First-principles data

Q: What does r²SCAN give for Ca3Ti2O7 [Cmcm]?
A: The electron effective mass m* is 0.79 m_e.

Q: What does r²SCAN give for hexagonal Sn2NiNb6 [P-62m, no. 189]?
A: The average Bader charge of Nb is 0.61 e, the average Bader charge of Ni is -1.48 e and the average Bader charge of Sn is -1.09 e.

Task: estimate the r²SCAN result for orthorhombic AuEu3 [Pnma, no. 62].
Answer: magnitude of m_s(Eu) with SOC 6.92 μ_B and total m_s (with SOC) 22.70 μB per formula unit

Task: estimate the r²SCAN+U result for trigonal UCrInO6 [P-31c, no. 163].
Answer: d_NN(Cr–O) 1.99 Å, d_NN(U–O) 2.10 Å and d_NN(In–O) 2.15 Å

Task: estimate the r²SCAN+U result for orthorhombic FeAgF4 [Cmcm, no. 63].
Answer: density-of-states mass of conduction electrons 37 m_e, conduction-band effective DOS at 300 K 5.6e+21 per cm³, energy separation to the next conduction band of the same spin 0.00 eV, hole eff. mass 8.2 m_e, hole density-of-states effective mass 7.7 m_e and valence-band effective DOS at 300 K 5.4e+20 per cm³

Task: estimate the r²SCAN+rVV10 result for triclinic C18H26CuN4O8S2 [P-1, no. 2].
Answer: V/N 9 Å³ per atom

Q: What does r²SCAN give for cubic MnCu3LiS4 [P-43m, no. 215]?
A: The ε″ (interband, 3 eV) is 3.6 and the ε″ (interband, 5 eV) is 2.5.

Q: What does r²SCAN+rVV10 shifted to the HSE06 gap give for triclinic AgIBr [P-1, no. 2]?
A: The static index of refraction (electronic only) is 2.66, the high-frequency relative permittivity is 7.10, the n(589 nm) is 2.86, the long-wavelength Δn is 1.513, the refractive-index anisotropy at 589 nm is 1.779 and the direct absorption onset at α = 1 μm⁻¹ is 1.77 eV.

Task: estimate the HSE result for Rb3Y3PuS8 [R-3m].
Answer: calculated smallest direct gap 2.15 eV

Task: estimate the r²SCAN result for Zr6MoRh5 [Cmmm].
Answer: real part of the dielectric function at 633 nm -1.0 and imaginary part of the relative permittivity at 633 nm 21

Task: estimate the r²SCAN+U result for hexagonal CoRaO3 [P6_3/mmc, no. 194].
Answer: average Bader charge of Ra 1.68 e, average Bader charge of Co 1.61 e and average Bader charge of O -1.10 e

Q: What does r²SCAN give for tetragonal ordered AuIn1.5Ga0.5 [P-4m2, no. 115]?
A: The ε″ (interband, 0.5 eV) is 83, the ε″ (interband, 0.75 eV) is 47, the ε″ (interband, 1 eV) is 34, the ε″ (interband, 1.25 eV) is 23, the ε″ (interband, 1.5 eV) is 18 and the ε″ (interband, 2 eV) is 31.

Task: estimate the r²SCAN+rVV10 result for the 121Sb Mössbauer spectrum of RbGeSbSe3 [P21/m].
Answer: Sb Mössbauer isomer shift with respect to InSb -8.31 mm/s, quadrupole coupling eQV_zz at the Sb site -0.43 mm/s, electric field gradient (EFG) V_zz at antimony nuclei 0.99 ×10²¹ V/m² and antimony electric field gradient (EFG) asymmetry parameter 0.78

Task: estimate the r²SCAN result for tetragonal Al4MnCr [P4/mmm, no. 123].
Answer: wavelength of the reflectance dip 620 nm and reflectance R(λ_dip) 46 %

Q: What does r²SCAN give for monoclinic In5Mn2Nb4 [P2/m, no. 10]?
A: The orbital-resolved DOS at E_F for Nb 4d (eV⁻¹ per Nb atom) is 0.63, the orbital-resolved DOS at E_F for Mn 3d (eV⁻¹ per Mn atom) is 0.62, the orbital-resolved DOS at E_F for In 5s (eV⁻¹ per In atom) is 0.020 and the orbital-resolved DOS at E_F for In 5p (eV⁻¹ per In atom) is 0.13.

Q: What does r²SCAN give for orthorhombic InMgBa3 [Cmcm, no. 63]?
A: The n(Ba 5p) per atom summed over filled states is 6.0, the Ba 5p-band center vs. E_F (occupied states) is -14.37 eV, the n(In 5s) per atom summed over filled states is 1.7, the In 5s-band center vs. E_F (occupied states) is -4.93 eV, the n(In 5p) per atom summed over filled states is 3.4 and the In 5p-band center vs. E_F (occupied states) is -0.83 eV.